diamond cubic silicon (space group Fd-3m, cubic), defect pair of Sn on a lattice site and a N interstitial, charge 0, spin 1/2, about Cs symmetry, nucleus: Si with 4 Si at 2.29 to 2.36 Å, 2.29 Å from the atom with the most spin, mean of 2 alike; DD-PBE0 on HSE06 geometries (remark: sensitive to the k-mesh; the isotropic part lacks core polarization); isotropic ²⁹Si hyperfine coupling a: -14.0 MHz; axial ²⁹Si hyperfine coupling b (A∥ = a + 2b): -1.33 MHz